An O atom (bonded to 1 In, 1 Ga and 2 Zn; 3.55 Å from the defect) at interstitial H (charge +1; as a hydroxyl; nearest metals Zn at 2.2 Å, Zn at 2.4 Å, Ga at 2.4 Å, In at 2.7 Å and Zn at 2.8 Å) in non-crystalline In–Ga–Zn oxide with [In]:[Ga]:[Zn] = 1:3:6 was studied in DFT (r2SCAN) (remark: such values missed their lab check; a learned potential made the glass; the sign means little, as η is near 1), where its nuclear quadrupole coupling constant C_Q of ¹⁷O equals 4.32 MHz and its quadrupolar asymmetry parameter η$_{Q}$ equals 0.96.
An O atom (neighbours In at 2.15 Å (which has 5 O), In at 2.19 Å (6 O), In at 2.19 Å (6 O), In at 2.38 Å (6 O); 3.39 Å from the defect) at an O vacancy holding one H (charge +1; as H on metal; the missing O was bonded to 2 In and 1 Zn; nearest metals Zn at 1.9 Å, In at 2.2 Å, In at 2.6 Å, Zn at 2.7 Å and In at 3.3 Å) in amorphous In-Zn oxide (In:Zn = 5:1) was studied in DFT (r2SCAN) (remark: such values missed their lab check; a learned potential made the glass; includes a lasting rearrangement of the glass), where its nuclear quadrupole coupling constant C_Q of ¹⁷O equals -1.75 MHz and its quadrupolar asymmetry parameter η$_{Q}$ equals 0.19.
An O atom (bonded to 3 Ga; to 2 Ga and 1 Zn without the defect; 3.62 Å from the defect) at interstitial H (charge -1; as a hydroxyl; nearest metals Ga at 2.5 Å, Ga at 2.8 Å, Ga at 2.8 Å, Ga at 2.8 Å and Zn at 3.2 Å) in amorphous gallium-zinc oxide (5:1 Ga:Zn) was studied in DFT (r2SCAN) (remark: such values missed their lab check; a learned potential made the glass; metals trap two of the electrons; the sign means little, as η is near 1), where its nuclear quadrupole coupling constant C_Q of ¹⁷O equals 3.78 MHz and its quadrupolar asymmetry parameter η$_{Q}$ equals 0.94.
An O atom (bonded to 2 Ga and 1 Zn; 3.72 Å from the defect) at interstitial H (charge -1; as a hydroxyl; nearest metals Zn at 2.4 Å, Ga at 2.4 Å, Ga at 2.4 Å, Ga at 2.5 Å and Ga at 2.7 Å) in non-crystalline In–Ga–Zn oxide with [In]:[Ga]:[Zn] = 1:4:1 was studied in HSE06 on r2SCAN geometries (remark: such values missed their lab check; a learned potential made the glass; metals trap two of the electrons, and in HSE06 such forms are almost never as stable as charge +1; includes a lasting rearrangement of the glass), where its nuclear quadrupole coupling constant C_Q of ¹⁷O equals 4.93 MHz.
An O atom (bonded to 2 In and 2 Zn at 1.97 to 2.20 Å) in amorphous indium-zinc oxide (1:2 In:Zn) (sample 3, generated by quenching, no defect introduced) was studied in LAK on r2SCAN geometries (remark: such values missed their lab check; a learned potential made the glass), where its nuclear quadrupole coupling constant C_Q of ¹⁷O equals 1.65 MHz.
Within LAK on r2SCAN geometries, an O atom (bonded to 3 Ga; 3.65 Å from the defect) at an O vacancy holding one H (charge -1; as H on metal; the missing O was bonded to 3 Ga; nearest metals Ga at 1.6 Å, Ga at 1.9 Å, Ga at 2.1 Å, Ga at 3.2 Å and Ga at 3.4 Å) in amorphous Ga$_{2}$O$_{3}$ (remark: such values missed their lab check; a learned potential made the glass; metals trap two of the electrons) is found to have a nuclear quadrupole coupling constant C_Q of ¹⁷O of 5.35 MHz.
Within LAK on r2SCAN geometries, an O atom (bonded to 3 In and 1 Ga; 2.78 Å from the defect) at an O vacancy holding two H (charge +2; as one H on metal and a hydroxyl; the missing O was bonded to 2 In and 2 Ga; nearest metals Ga at 1.7 Å, In at 2.3 Å, In at 2.4 Å, Ga at 2.6 Å and In at 3.5 Å) in non-crystalline In–Ga–Zn oxide with [In]:[Ga]:[Zn] = 3:2:1 (remark: such values missed their lab check; a learned potential made the glass) is found to have a nuclear quadrupole coupling constant C_Q of ¹⁷O of 1.24 MHz.
Within LAK on r2SCAN geometries, an O atom (bonded to 3 In; 2.56 Å from the defect) at interstitial H (charge -1; as H on metal; nearest metals Zn at 1.7 Å, Zn at 1.7 Å, In at 3.2 Å, In at 3.2 Å and Zn at 3.5 Å) in non-crystalline In–Ga–Zn oxide with [In]:[Ga]:[Zn] = 2:1:2 (remark: such values missed their lab check; a learned potential made the glass; usually not the lowest form at this charge) is found to have a nuclear quadrupole coupling constant C_Q of ¹⁷O of 5.29 MHz.
Within r2SCAN with semicore states, an O atom (bonded to 1 In and 2 Ga at 1.81 to 2.19 Å) in non-crystalline In–Ga–Zn oxide with [In]:[Ga]:[Zn] = 1:1:2 (sample 8, generated by quenching, no defect introduced) (remark: such values missed their lab check; a learned potential made the glass) is found to have a nuclear quadrupole coupling constant C_Q of ¹⁷O of 5.66 MHz.
An O atom (bonded to 3 In at 2.05 to 2.17 Å) in amorphous In-Ga-Zn oxide (In:Ga:Zn = 2:3:1) (defect-free, quenched sample 8) was studied in LAK on r2SCAN geometries (remark: such values missed their lab check; a learned potential made the glass), where its nuclear quadrupole coupling constant C_Q of ¹⁷O equals 5.27 MHz.
An O atom (bonded to 2 Ga and 1 Zn; 3.87 Å from the defect) at an O vacancy with one H 2.6 Å away (charge -1; as H on metal; the missing O was bonded to 1 Ga and 3 Zn; the metals nearest to the vacant site are Ga at 1.5 Å, Zn at 1.7 Å, Zn at 1.8 Å, Zn at 3.0 Å and Ga at 3.3 Å) in amorphous In-Ga-Zn oxide (In:Ga:Zn = 1:3:2) was studied in DFT (r2SCAN) (remark: such values missed their lab check; a learned potential made the glass; metals trap two of the electrons, and in HSE06 such forms are almost never as stable as charge +1), where its nuclear quadrupole coupling constant C_Q of ¹⁷O equals 3.78 MHz and its quadrupolar asymmetry parameter η$_{Q}$ equals 0.15.
Within LAK on r2SCAN geometries, an O atom (bonded to 1 Ga and 2 Zn; 2.66 Å from the defect) at interstitial H (charge -1; as H on metal; nearest metals Ga at 1.6 Å, Zn at 1.7 Å, Zn at 2.8 Å, Ga at 3.1 Å and Zn at 3.4 Å) in amorphous Ga-Zn oxide (Ga:Zn = 1:2) (remark: such values missed their lab check; a learned potential made the glass; usually not the lowest form at this charge; includes a lasting rearrangement of the glass) is found to have a nuclear quadrupole coupling constant C_Q of ¹⁷O of 4.61 MHz.